Simulation summary

AuTe2Br [P1] by rVV10 → lattice constant a 4.087 Å, lattice constant b 4.864 Å, lattice constant c 6.894 Å, density 7.076 g/cm³, mean distance to the nearest neighbour 2.814 Å, mean distance from Br to its nearest neighbour 3.023 Å
thortveitite (Sc2Si2O7) [C2/m], Pb substituting for Sc, 25% Pb by r2SCAN → lattice constant a 6.683 Å, lattice constant b 8.615 Å, lattice constant c 4.704 Å, mean distance from the doped site to its 6 nearest neighbours 2.325 Å, change in volume per atom 4.017 %
orthorhombic Al$_3$MoNb$_{12}$ [No. 47] by r2SCAN → lattice constant a 5.178 Å, lattice constant b 5.224 Å, lattice constant c 10.32 Å
triclinic Nb$_2$Li$_6$O$_7$ [No. 2] by r2SCAN → lattice constant a 5.157 Å, lattice constant b 5.253 Å, lattice constant c 5.935 Å
monoclinic SnIn$_5$Ag$_3$ [No. 8] by r2SCAN → lattice constant a 16.41 Å, lattice constant b 3.200 Å, lattice constant c 9.352 Å
tetragonal AlMnAg$_2$S$_4$ [No. 82] by r2SCAN → lattice constant a 5.646 Å, lattice constant c 10.80 Å
rhombohedral AlCuCaBa [No. 160], $\mathrm{Zn_{Al}}$, 1 in 7 by r2SCAN → lattice constant a 4.350 Å, lattice constant c 24.44 Å, mean distance from the doped site to its 3 nearest neighbours 2.534 Å, change in volume per atom -0.524 %
Ca6Sn2O [Fm-3m] by r2SCAN → lattice constant a 9.831 Å
cubic BiSnBa$_2$O$_6$ [No. 225] by r2SCAN → lattice constant a 8.524 Å, density 7.490 g/cm³, mean distance to the nearest neighbour 2.268 Å, mean distance from Ba to its 12 nearest neighbours 3.014 Å
monoclinic Mo$_4$P$_3$As$_5$ [No. 8], $\mathrm{Ge_{As}}$ (site 3 of 5), 1 in 15 by r2SCAN → lattice constant a 8.871 Å, lattice constant b 3.262 Å, lattice constant c 13.39 Å, mean distance from the doped site to its 6 nearest neighbours 2.579 Å, change in volume per atom -0.086 %
VPt3 [Pm-3m], Ge substituting for V, 1 in 8 by r2SCAN → lattice constant a 3.906 Å, mean distance from the doped site to its 12 nearest neighbours 2.788 Å, change in volume per atom 0.339 %
CdAl4P4Se [R3m], Sb substituting for Se, 1 in 4 by r2SCAN → lattice constant a 3.920 Å, lattice constant c 49.68 Å, mean distance from the doped site to its 4 nearest neighbours 2.693 Å, change in volume per atom 0.879 %
tetragonal Be$_2$SSe [No. 115], $\mathrm{Te_{S}}$, 1 in 16 by HSE06 → lattice constant a 3.553 Å, lattice constant c 5.023 Å, mean distance from the doped site to its 4 nearest neighbours 2.358 Å, change in volume per atom 1.494 %
orthorhombic SnGa$_3$La$_4$ [No. 25], $\mathrm{Ge_{Ga}}$ (site 1 of 3), 1 in 12 by r2SCAN → lattice constant a 4.285 Å, lattice constant b 4.671 Å, lattice constant c 11.67 Å, mean distance from the doped site to its 2 nearest neighbours 2.671 Å, change in volume per atom -0.296 %
Si4Ge3Sn [C2] by r2SCAN → lattice constant a 8.029 Å, lattice constant b 11.35 Å, lattice constant c 3.998 Å
SrIrCuO5 [C2/c] by r2SCAN → lattice constant a 6.346 Å, lattice constant b 9.405 Å, lattice constant c 7.191 Å, density 6.932 g/cm³, mean distance to the nearest neighbour 1.970 Å, β of the conventional cell 109.1 °
Cs3RbBr4 [I4/mmm], Na substituting for Rb, 1 in 5 by r2SCAN → lattice constant a 7.225 Å, lattice constant c 14.37 Å, mean distance from the doped site to its 6 nearest neighbours 3.463 Å, change in volume per atom -0.770 %
cubic AuFe$_4$V [No. 216], $\mathrm{Ta_{V}}$, 1 in 4 by PBEsol (remark: doubtful) → lattice constant a 6.641 Å, mean distance from the doped site to its 16 nearest neighbours 2.798 Å, change in volume per atom 0.904 %
Ag3SI [R3], Br substituting for I, 1 in 9 by r2SCAN → lattice constant a 6.902 Å, lattice constant c 8.543 Å, mean distance from the doped site to its 6 nearest neighbours 3.060 Å, change in volume per atom -0.551 %
M-type TaLuO$_4$ [No. 15], $\mathrm{La_{Lu}}$, 1 in 4 by HSE06 → lattice constant a 7.005 Å, lattice constant b 11.02 Å, lattice constant c 5.062 Å, mean distance from the doped site to its 8 nearest neighbours 2.450 Å, change in volume per atom 3.710 %
hexagonal VMoNb$_2$S$_8$ [No. 187], $\mathrm{P_{S}}$ (site 2 of 4), 1 in 24 by r2SCAN+D3(BJ) → lattice constant a 3.267 Å, lattice constant c 24.20 Å, mean distance from the doped site to its 3 nearest neighbours 2.411 Å, change in volume per atom -0.107 %
orthorhombic Y$_4$As$_3$Te [No. 47], $\mathrm{P_{Te}}$, 1 in 4 by r2SCAN → lattice constant a 4.152 Å, lattice constant b 5.881 Å, lattice constant c 8.323 Å, mean distance from the doped site to its 6 nearest neighbours 2.865 Å, change in volume per atom -1.592 %
monoclinic Sr$_2$SiO$_4$, $\mathrm{Rb_{Sr}}$ (8-fold site), 1 in 8 by r2SCAN → lattice constant a 5.746 Å, lattice constant b 7.150 Å, lattice constant c 11.19 Å, mean distance from the doped site to its 8 nearest neighbours 2.804 Å, change in volume per atom 3.970 %
tetragonal FeRuCaSi$_2$ [No. 119], $\mathrm{Os_{Fe}}$, 1 in 5 by r2SCAN → lattice constant a 4.096 Å, lattice constant c 9.683 Å, mean distance from the doped site to its 4 nearest neighbours 2.379 Å, change in volume per atom 1.099 %